With RPA@r²SCAN, we obtain for triclinic TeS (space group P1) (remark: doubtful: it includes the strain energy of another functional's geometry) a formation energy of -0.01 eV per atom.
Calculations on rhombohedral Nb$_2$IrCo$_3$ (space group R$\bar{3}$m) with GGA-PBEsol yield a formation energy of -0.26 eV per atom.
With BEEF-vdW, we obtain for Ir4Ga4AlB (space group C2/m) a formation energy of -0.38 eV per atom.
Calculations on cubic PdAu$_3$N (space group Pm$\bar{3}$m) with r²SCAN yield a formation energy of 0.61 eV per atom.
With GGA-PBEsol, we obtain for SbGa3Se4Te2 (space group Cm) a formation energy of -0.33 eV per atom.
Calculations on tetragonal MgLaGa$_2$ (space group P4/mmm) with optPBE-vdW yield a formation energy of -0.40 eV per atom.
With optB88-vdW, we obtain for monoclinic Pb$_3$Ge$_3$S$_2$Se$_2$Te$_2$ (space group Cm) a formation energy of -0.46 eV per atom.
Calculations on orthorhombic MnFe$_3$Al$_6$ (space group Amm2) with PET-OMat-S (machine-learned potential) yield a formation energy of -0.31 eV per atom.